Simulation summary

- NbTe$_4$ (P4/mcc): r2SCAN+rVV10 shear modulus 25 GPa, Young's modulus 63 GPa
- Sr$_2$CdAs$_2$ (Cmc2$_1$): an optimally tuned hybrid with spin-orbit coupling calculated band gap 1.30 eV
- RbSmS$_2$ (R$\bar{3}$m): hybrid DFT (HSE06) (remark: 4f levels left out) calculated band gap 3.14 eV
- A15 Ta$_3$Sb, (211)-oriented surface: DFT (r2SCAN) surface energy 2.06 J/m2
- Y$_4$Pt$_3$Ga (Pm), (20$\bar{1}$)-oriented surface: DFT (r2SCAN) surface energy 1.31 J/m2
- Hf2PbC (P63/mmc): a learned potential, on slabs that it relaxed and DFT didn't mean surface energy of the equilibrium shape, from slabs that a learned potential relaxed and DFT didn't 1.93 J/m², share of the equilibrium shape on its main form of face, from slabs that a learned potential relaxed and DFT didn't 36 %, flatness of the equilibrium shape, from slabs that a learned potential relaxed and DFT didn't 1.039, elongation of the equilibrium shape, from slabs that a learned potential relaxed and DFT didn't 1, sphericity of the equilibrium shape, from slabs that a learned potential relaxed and DFT didn't 0.94
- Y$_7$RhNb$_8$O$_{32}$ (C2), no spin: r2SCANh volume 12.1 Å³/atom
- W3MoSe8 (P-6m2), Ta on W's site: the study of a defect (r2SCAN+rVV10, along one configuration coordinate) room-temperature width of the acceptor's emission band 0.05 eV